Calculated properties

MgTi8O16 (P1) | r2SCAN+U | elastic stiffness constant C45 5.1 GPa | elastic stiffness constant C46 -30.1 GPa | elastic stiffness constant C56 3.0 GPa
orthorhombic Sr5VN5 (Pbcm, No. 57) | r2SCAN | elastic stiffness constant C11 146 GPa | elastic stiffness constant C12 47.1 GPa | elastic stiffness constant C13 57.5 GPa | elastic stiffness constant C22 153 GPa | elastic stiffness constant C23 53.1 GPa | elastic stiffness constant C33 128 GPa
ZnSc2GeO6 (R3) | r2SCAN | elastic stiffness constant C11 306 GPa | elastic stiffness constant C12 152 GPa | elastic stiffness constant C13 79.3 GPa | elastic stiffness constant C33 204 GPa | elastic stiffness constant C44 62.0 GPa | elastic stiffness constant C14 17.7 GPa
Sc3CoSi3 (C2/m) | r2SCAN | elastic stiffness constant C44 94.1 GPa | elastic stiffness constant C55 71.3 GPa | elastic stiffness constant C66 88.6 GPa | elastic stiffness constant C15 -0.6 GPa | elastic stiffness constant C25 -0.2 GPa | elastic stiffness constant C35 4.0 GPa
orthorhombic Sr2Pt3In5 (Cmc21, No. 36) | r2SCAN | elastic stiffness constant C44 23.5 GPa | elastic stiffness constant C55 37.9 GPa | elastic stiffness constant C66 27.0 GPa
monoclinic Cu4ZnAl (C2/m, No. 12) | r2SCAN | elastic stiffness constant C11 208 GPa | elastic stiffness constant C12 144 GPa | elastic stiffness constant C13 88.8 GPa | elastic stiffness constant C22 149 GPa | elastic stiffness constant C23 142 GPa | elastic stiffness constant C33 196 GPa
triclinic Sr3CaBi2O9 (P-1, No. 2) | r2SCAN | elastic stiffness constant C11 183 GPa | elastic stiffness constant C12 59.4 GPa | elastic stiffness constant C13 84.7 GPa | elastic stiffness constant C22 190 GPa | elastic stiffness constant C23 68.5 GPa | elastic stiffness constant C33 211 GPa
triclinic C12H6N4 (P-1, No. 2) | r2SCAN+rVV10 | elastic stiffness constant C24 3.9 GPa | elastic stiffness constant C25 -1.8 GPa | elastic stiffness constant C26 0.2 GPa | elastic stiffness constant C34 13.3 GPa | elastic stiffness constant C35 -22.6 GPa | elastic stiffness constant C36 2.9 GPa